DFT results

crystal & space group & functional & remark & result \\
\hline
TaRuCo intermetallic & #194 & r2SCAN-L & doubtful: the average over energy may be far from the value at the Fermi level itself, and can even change the other way & near-Fermi-level density of states (DOS, window half-width ≈ 0.2 eV) 0.656 states/eV per atom \\
IrCo2Cu2Al & Imm2 & HSE06 hybrid DFT & - & near-Fermi-level density of states (DOS, window half-width ≈ 0.2 eV) 0.278 states/eV per atom; spin polarization around the Fermi energy -10.70 %; largest single-site spin moment (m$_{max}$) 2.214 μ_B \\